First-principles data

BN (space group Fmm2) by r²SCAN+rVV10 and r²SCAN -> phonon frequency ω of the mode with the highest Raman intensity 1372 cm^-1, percent area of the most intense Raman band 51, scattering efficiency per unit path length and solid angle of the strongest Raman peak 130 ×10⁻⁹ per cm per sr, Raman efficiency summed over all modes 250 ×10⁻⁹ per cm per sr, mean optical dielectric constant 3.85; vs observed: BN (zincblende, F-43m): electronic permittivity 4.46 (300 K)
bertrandite Be4Si2O7(OH)2 by r²SCAN -> phonon frequency ω of the mode with the highest Raman intensity 3686 cm^-1, percent area of the most intense Raman band 20, scattering efficiency per unit path length and solid angle of the strongest Raman peak 18 ×10⁻⁹ per cm per sr, Raman efficiency summed over all modes 91 ×10⁻⁹ per cm per sr, mean optical dielectric constant 2.57